Calculations on cation–anion codoped Pca2₁ Hf₀.₅Zr₀.₅O₂ (Y on 6.25% of cation sites, F on 3.12% of anion sites) (stress-free, Hf₁₅Zr₁₅Y₂O₆₂F₂ SQS supercell, one configuration) with r2SCAN+rVV10 yield an average Born effective charge of Y of 3.97 e, an average Born effective charge of Hf of 5.22 e, an average Born effective charge of Zr of 5.29 e, an average Born effective charge of O of -2.62 e and an average Born effective charge of F of -1.56 e.